Computed values

Ta7Co6 (space group R-3m), +1% biaxial strain in the (0001) plane, other dimensions held by EAM (force field) -> energy difference ΔE with respect to the unstrained lattice 3.201 meV atom⁻¹, mean in-plane stress (negative in compression) 3.441 GPa
Fe₇Zr₄Ge₆ (space group Im3̄m), under biaxial strain of +1.5% in the (001) plane by PET-OMat-S (machine-learned potential) -> energy difference ΔE with respect to the unstrained lattice 4.722 meV atom⁻¹, mean in-plane stress (negative in compression) 3.382 GPa
Cu₅Ta₃ (space group P4/mmm), under biaxial strain of +2.4% in the (001) plane by r2SCAN (remark: doubtful) -> energy difference ΔE with respect to the unstrained lattice 7.576 meV atom⁻¹
TiGeO₄ (space group I4̄), (001) biaxial strain, ε∥ = +1.5%, ε⊥ = 0 by MACE-MPA-0+D3(BJ) (machine-learned potential) -> energy difference ΔE with respect to the unstrained lattice 0.840 meV atom⁻¹, mean in-plane stress (negative in compression) 0.464 GPa
Ag₇Cu (space group Fm3̄m), under biaxial strain of +2% in the (100) plane by GFN1-xTB (tight binding) -> energy difference ΔE with respect to the unstrained lattice 5.317 meV atom⁻¹, mean in-plane stress (negative in compression) 2.445 GPa
C₁₆H₄Cl₄N₄ (space group P1̄), under biaxial strain of +0.5% in the (010) plane by PET-OMAD-S+D3(BJ) (machine-learned potential) (remark: doubtful: it relaxed to a cell whose proportions differ from the given one's by over 8%) -> energy difference ΔE with respect to the unstrained lattice 0.042 meV atom⁻¹, mean in-plane stress (negative in compression) 0.061 GPa
Ca2Ta2O7 (space group Fd-3m), +2% biaxial strain in the (001) plane by PET-OMAD-S (machine-learned potential) -> energy difference ΔE with respect to the unstrained lattice 9.009 meV atom⁻¹, mean in-plane stress (negative in compression) 5.505 GPa
orthorhombic W₃In₂O₁₂, under biaxial strain of +3% in the (001) plane by r2SCAN -> energy difference ΔE with respect to the unstrained lattice 6.612 meV atom⁻¹, mean in-plane stress (negative in compression) 1.797 GPa
Mg₂BaP₂O₈ (space group P3̄), under biaxial strain of -1% in the (0001) plane by PBEsol -> energy difference ΔE with respect to the unstrained lattice 1.244 meV atom⁻¹, mean in-plane stress (negative in compression) -1.118 GPa
AuNb₂C (space group P6₃/mmc), (112̄0) biaxial strain, ε∥ = +3%, ε⊥ = 0 by MACE-MPA-0 (machine-learned potential) -> energy difference ΔE with respect to the unstrained lattice 27.89 meV atom⁻¹, mean in-plane stress (negative in compression) 8.443 GPa
ZrTeSe₄ (space group C2/m), under biaxial strain of +3% in the (100) plane by r2SCAN+rVV10 -> energy difference ΔE with respect to the unstrained lattice 16.89 meV atom⁻¹, mean in-plane stress (negative in compression) 3.226 GPa
InCdRbI₄Br₂ (space group C2), under biaxial strain of -0.75% in the (001) plane by PBEsol -> energy difference ΔE with respect to the unstrained lattice 0.368 meV atom⁻¹, mean in-plane stress (negative in compression) -0.175 GPa
AgLa₂As₂O (space group C2/m), uniaxial strain ε = -0.8% along [001] by MACE-MPA-0+D3(BJ) (machine-learned potential) -> energy difference ΔE with respect to the unstrained lattice 0.274 meV atom⁻¹, σ (uniaxial, tension positive) -0.498 GPa
Ga₅InAg (space group P4/mmm), under biaxial strain of +1.2% in the (110) plane by HSEsol+SOC (remark: doubtful) -> energy difference ΔE with respect to the unstrained lattice 0.001 meV atom⁻¹
Cu₄La₄O₄SSe₃ (space group P4mm), +1.6% [110] uniaxial strain, lateral dimensions fixed by PET-MAD-S 1.6 (machine-learned potential) -> energy difference ΔE with respect to the unstrained lattice 2.198 meV atom⁻¹, σ (uniaxial, tension positive) 2.405 GPa
Bi₂CN₂O₂ (space group P3̄m1), under biaxial strain of +1.2% in the (101̄0) plane by PET-OMat-S (machine-learned potential) -> energy difference ΔE with respect to the unstrained lattice 1.803 meV atom⁻¹, mean in-plane stress (negative in compression) 1.486 GPa
In3GaTe4, sheet, +1.5% uniaxial strain along a shortest lattice vector, other dimensions held by PET-OMAD-S (machine-learned potential) -> energy difference ΔE with respect to the unstrained lattice 1.168 meV atom⁻¹, uniaxial stress (tension positive) 0.629 N/m
CuAg₃Co₃Rh (space group P4̄m2), under biaxial strain of -2.25% in the (110) plane by SevenNet-l3i5 (machine-learned potential) -> energy difference ΔE with respect to the unstrained lattice 9.478 meV atom⁻¹, mean in-plane stress (negative in compression) -4.689 GPa
Ga4AlP5 (space group R3m), +0.8% biaxial strain in the (0001) plane by PET-OMAD-S+D3(BJ) (machine-learned potential) -> energy difference ΔE with respect to the unstrained lattice 1.463 meV atom⁻¹, mean in-plane stress (negative in compression) 1.454 GPa
UCoGa5 (space group P4/mmm), +1% biaxial strain in the (001) plane by PET-MAD-S 1.6 (machine-learned potential) -> energy difference ΔE with respect to the unstrained lattice 1.976 meV atom⁻¹, mean in-plane stress (negative in compression) 1.865 GPa
SnZnCu₂S₄ (space group I4̄2m), +2.25% [110] uniaxial strain, lateral dimensions fixed by MACE-MPA-0+D3(BJ) (machine-learned potential) -> energy difference ΔE with respect to the unstrained lattice 3.771 meV atom⁻¹, σ (uniaxial, tension positive) 2.681 GPa
In2Zr2Se3S3 (space group Pm), +3% biaxial strain in the (001) plane, other dimensions held by PET-OMat-S (machine-learned potential) -> energy difference ΔE with respect to the unstrained lattice 7.322 meV atom⁻¹, mean in-plane stress (negative in compression) 1.374 GPa
antiperovskite SnCa₃O, under biaxial strain of -0.75% in the (110) plane by WC -> energy difference ΔE with respect to the unstrained lattice 1.179 meV atom⁻¹, mean in-plane stress (negative in compression) -1.150 GPa
HgCdSSe (space group P3m1), under biaxial strain of -2.4% in the (0001) plane by r2SCAN -> energy difference ΔE with respect to the unstrained lattice 8.932 meV atom⁻¹, mean in-plane stress (negative in compression) -2.091 GPa